Calculated properties

Within r²SCAN+rVV10, the (101) surface of Ti2NbZn (space group I4/mmm) is found to have an E_vac − EF of 3.88 eV.
The (10-11) surface of HgGe2Sb2 (space group R-3m) was studied in r²SCAN+rVV10, where its E_vac − EF equals 4.57 eV.
a (211)-oriented L12 TiPd3 surface was studied in r2SCAN, where its E_vac − EF equals 4.48 eV.
Within r2SCAN, a (111)-oriented Ti4Os5Al surface (space group P4/mmm, tetragonal) is found to have an E_vac − EF of 4.55 eV.
a (211)-oriented Heusler TbCu2In surface was studied in PBEsol, where its E_vac − EF equals 3.73 eV.
a (001)-oriented Ho2Al2Ge3 surface (space group C2/m, monoclinic) was studied in r2SCAN, where its E_vac − EF equals 4.57 eV.
a (20-21)-oriented NiAs-type PdTe surface was studied in r²SCAN+rVV10, where its E_vac − EF equals 4.93 eV.
Within r2SCAN, a (51-1)-oriented Fe8Co2Si surface (space group C2/m, monoclinic) is found to have an E_vac − EF of 4.81 eV.
The (010) surface of Mn2Rh (space group Cmcm) was studied in r2SCAN, where its E_vac − EF equals 4.24 eV.
The (010) surface of AgSn4 (space group Ccce) (another cut) was studied in r2SCAN, where its E_vac − EF equals 4.02 eV.
Within r2SCAN, a (331)-oriented MgRh2Sn surface (space group Fm-3m, cubic) is found to have an E_vac − EF of 4.15 eV.
Within r2SCAN, a (10-10)-oriented Sc2RuZn3 surface (space group P6_3/mmc, hexagonal) is found to have an E_vac − EF of 3.43 eV.
a (110)-oriented Ag2TeS2 surface (space group C2/m, monoclinic) was studied in r²SCAN+rVV10, where its E_vac − EF equals 4.54 eV.
The (11-20) surface of HfZn3 (space group P63/mmc) was studied in r²SCAN+rVV10, where its E_vac − EF equals 4.50 eV.
The (11-20) surface of Mn3CrSe6 (space group R-3) was studied in r2SCAN, where its E_vac − EF equals 5.53 eV.
a (10-12)-oriented Sc3Ru2Au surface (space group P-3m1, trigonal) was studied in r2SCAN, where its E_vac − EF equals 4.09 eV.
Within r2SCAN, a (100)-oriented Fe2Co3Al surface (space group Cmmm, orthorhombic) is found to have an E_vac − EF of 4.89 eV.
a (151)-oriented LaSnBi surface (space group Cmcm, orthorhombic) was studied in r²SCAN+rVV10, where its E_vac − EF equals 3.71 eV.
Within r²SCAN+rVV10, the (321) surface of Ag4TeSe5 (space group I4/m) is found to have an E_vac − EF of 5.33 eV.
a (103)-oriented SrNi2P2 surface (space group Immm, orthorhombic) (spin-unpolarized) was studied in r2SCAN, where its E_vac − EF equals 3.79 eV.
Within r2SCAN, a (001)-oriented Hf4GaSi surface (space group P4/mcc, tetragonal) is found to have an E_vac − EF of 4.43 eV.
Within r²SCAN+rVV10, a (201)-oriented LaSnO surface (space group P4/nmm, tetragonal) is found to have an E_vac − EF of 2.70 eV.
Within r2SCAN, the (110) surface of Sr2RuN2 (space group I4/mmm) is found to have an E_vac − EF of 3.18 eV.
The (211) surface of Rb2HgAsI6 (space group Fm-3m) was studied in r²SCAN+rVV10, where its E_vac − EF equals 5.06 eV.
Within r2SCAN, a (110)-oriented Sc2IrGa surface (space group P4/mmm, tetragonal) is found to have an E_vac − EF of 4.00 eV.
Within r2SCAN, a (210)-oriented Ta4FeGa surface (space group P4/mcc, tetragonal) is found to have an E_vac − EF of 4.09 eV.
a (100)-oriented B19 WIr surface was studied in r2SCAN, where its E_vac − EF equals 4.99 eV.
Within PBEsol, a (112)-oriented MoB surface (space group I4_1/amd, tetragonal) is found to have an E_vac − EF of 4.86 eV.
Within r2SCAN, a (001)-oriented HfTiSb surface (space group I4/mmm, tetragonal) is found to have an E_vac − EF of 3.24 eV.
a (10-10)-oriented Fe3InSi2 surface (space group P6/mmm, hexagonal) was studied in r2SCAN, where its E_vac − EF equals 4.43 eV.
a (110)-oriented Sr2Au3Bi surface (space group Pmmn, orthorhombic) was studied in r2SCAN, where its E_vac − EF equals 3.43 eV.
The (10-12) surface of CrRu3 (space group P63/mmc) was studied in r2SCAN, where its E_vac − EF equals 4.26 eV.